DFT results

Formula; Case; Theory; Remark; Trap depth Ec − Et (2+/0) [eV]; Trap level Et − Ev (2+/0) [eV]
O-O dimer formed by self-trapped holes (peroxide, defect charge +2) in a-InGaZnO4 prepared at a cooling rate of 270 K/ps; averaged over VBM sites; DFT (r2SCAN); "a learned potential made the glass; not checked against measurements, and a related check on crystals missed"; 1.57; -0.21